| Formula | Method | Adatom energy at the step bottom relative to the terrace [eV] |
|---|---|---|
| single Os adatom at a B-type step on Os(0001) | DFT-PBEsol | -0.828 |